Computed values

Formula	Symmetry	Theory	Result
Ba2Al7Si	#115	r²SCAN	nearest-neighbour Al–Al distance 2.66 angstrom; closest Al–Si contact distance 2.66 angstrom; closest Ba–Al contact distance 3.52 angstrom
CaMn3P2	#12	r²SCAN	bulk elastic modulus 53 GPa